First-principles data

## AgBiOS in P4/nmm
r2SCAN results
conduction-band effective mass: 0.29 mₑ

## Mg2Ag6Zn3 in No. 12
r2SCAN results
silver 4d density of states at the Fermi energy per eV per silver atom: 0.034
zinc 3d density of states at the Fermi energy per eV per zinc atom: 0.005